{"formula": "Mn8SeTe7", "sg": "P3m1", "xc": "PBEsol+DMFT", "remark": "not the ground state", "largest lasting moment of a d shell in the paramagnet [μB]": 4.849, "largest instantaneous moment of a d shell [μB]": 4.864}
{"formula": "V3Ta2TiC6", "sg": "P4mm", "xc": "OFR2", "density of states within about 0.4 eV of the Fermi level [states/eV per atom]": 0.486}
{"formula": "Al4CO4", "sg": "Cmc21", "case": "under uniaxial strain of +2% in the [010] direction", "measured": "unstrained Al4CO4 (orthorhombic): refractive index = 1.985 (at 589 nm, least principal value)", "xc": "r2SCAN", "lowest optical phonon at the zone centre (negative if imaginary) [cm⁻¹]": 155.8, "mean electronic relative permittivity": 3.134, "long-wavelength refractive index (mean over directions)": 1.770}
{"formula": "ZrSnO4", "sg": "P21/c", "xc": "HISS", "theoretical band gap [eV]": 5.37}